First-principles data

Task: estimate the optB88-vdW result for L12 ScPd3.
Answer: bulk modulus 154 GPa

Q: What does PET-OMat-S (machine-learned potential) give for tetragonal Pb2Sn2TeSSe2 [P4/mmm, No. 123] (biaxial ε_∥ = +0.75%, (100) plane)?
A: The volume is 29.9 Å3/atom.

Q: What does DFT-r2SCAN give for BaSrTi2O6 [Fm-3m] (-0.75% biaxial strain in the (001) plane)?
A: The theoretical density is 5.638 g/cm^3, the mean distance to the closest neighbouring atom is 2.132 Å, the shortest Sr nearest-neighbour distance is 2.777 Å, the first-shell Sr bond distance (max.) is 2.795 Å and the (001) out-of-plane strain is 0.510 %.

Q: What does SevenNet-l3i5 (machine-learned potential) give for TiZr2Ge [R-3m] (remark: not the ground state)?
A: The volume is 19.7 Å3/atom.

Q: What does DFT-PBE give for rhombohedral lead metasilicate (PbSiO3) [R32, No. 155]?
A: The ΔE_f is -1.60 eV atom⁻¹.
Experiment gives PbSiO3 (alamosite, P2/c) a formation enthalpy of -273.5 kcal/mol.

Task: estimate the DFT-PBE result for rhombohedral LuAl3O6 [R3, No. 146] (in the unit cell of GaAl3O6).
Answer: mean distance to the closest neighbouring atom 1.867 Å and average Lu-site bond length (6 nearest neighbors) 2.210 Å

Q: What does DFT-r2SCAN give for monoclinic Ti3WSi4 [Pm, No. 6]?
A: The theoretical density is 6.309 g/cm^3, the mean distance to the closest neighbouring atom is 2.462 Å, the lattice parameter a is 4.942 Å, the b lattice parameter is 3.664 Å, the unit-cell parameter c is 6.392 Å and the lattice angle β of the conventional cell is 90.64 °.

Q: What does DFT-PBE give for trigonal HfTiSn2O8 [P3m1, No. 156] ([0001] axis strained uniaxially by +1.5%)?
A: The ⟨ε_⊥⟩ is -0.597 %.

Q: What does SevenNet-0 (machine-learned potential) give for orthorhombic RbKAl2F8 [Cmmm, No. 65]?
A: The ΔE_f is -3.33 eV atom⁻¹.

Task: estimate the SevenNet-l3i5 (machine-learned potential) result for orthorhombic Mg10TlAs [Amm2, No. 38] (remark: doubtful: it relaxed to a cell whose proportions differ from the given one's by over 8%).
Answer: lowest optical-branch frequency at the BZ center (negative for an imaginary mode) 35.89 cm⁻¹

Q: What does DFT-r2SCAN give for tetragonal MoAl2 [I4/mmm, No. 139]?
A: The volume is 15.2 Å3/atom.

Q: What does DFT-PBE give for monoclinic TaNb2Bi3 [Cm, No. 8]?
A: The volume is 23.3 Å3/atom.